Σ27 (115)[1-10] symmetric tilt grain boundary in bcc W by r2SCAN -> nearest-neighbour W–W spacing (minimum) 2.52 angstrom